{"formula": "first-order saddle point on the gas-phase protolysis pathway from TiF4 + HCl to TiClF3 + HF", "case": "S = 0 pathway", "xc": "ωB97X-D3(BJ)", "modulus of the imaginary frequency ω‡ [cm^-1]": 500, "Hirshfeld charge of the first reactant fragment [e]": -0.02}
{"formula": "abstraction TS for BBr3(g) + SiH3(g) → BBr2(g) + SiH3Br(g)", "case": "along the doublet reaction coordinate", "xc": "ωB97X-D3(BJ)", "modulus of the imaginary frequency ω‡ [cm^-1]": 162, "length of the additional B-Si bond between the two reactants [Å]": 2.56, "B-Si MBO (additional reactant–reactant bond)": 0.31, "Hirshfeld charge of the first reactant fragment [e]": -0.07, "net unpaired spin population on the atoms from the first reactant": 0.80}
{"formula": "transition state for gas-phase abstraction from GaF3 by atomic hydrogen to give GaF2 and HF", "case": "along the doublet reaction coordinate", "xc": "ωB97X-D3(BJ)", "modulus of the imaginary frequency ω‡ [cm^-1]": 848, "length of the additional Ga-H bond between the two reactants [Å]": 1.78, "Ga-H MBO (additional reactant–reactant bond)": 0.54, "Hirshfeld charge of the first reactant fragment [e]": -0.09, "net unpaired spin population on the atoms from the first reactant": 0.70}
{"formula": "the transition state of the gas-phase ligand exchange SiHCl3 + AlCl3 → SiCl4 + AlHCl2", "case": "singlet path", "xc": "ωB97X-D3(BJ)", "modulus of the imaginary frequency ω‡ [cm^-1]": 96, "length of the additional Si-Al bond between the two reactants [Å]": 2.86, "Si-Al MBO (additional reactant–reactant bond)": 0.18, "Hirshfeld charge of the first reactant fragment [e]": -0.02}